SiGe (P-6m2, no. 187) by DFT-LDA → energy difference ΔE with respect to the zincblende phase 6.84 meV atom⁻¹